First-principles data

orthorhombic Cd2STe [Pmn21, #31], (100) slab, 13.1 Å film by Stillinger-Weber (force field) → specific surface energy 0.69 J m-2